## rock salt PuS, N-for-S substitution (N_{S}), 1 out of 16
GGA-PBEsol results
lattice constant a: 5.471 Å
mean distance from the doped site to its 6 nearest neighbours: 2.523 Å
change in volume per atom: -1.961 %

## IrRh7 (space group Fm-3m)
r²SCAN results
lattice constant a: 7.610 Å